With DFT (PBEsol), we obtain for ordered CdAs1.25P0.75 (P1) a mixing energy relative to CdP2 and CdAs2 in the Pna21 structure of 21.16 meV/atom.